Computed values

[HSE06] Ca2SnSiO6 (C2/m): volume = 11 Å³/atom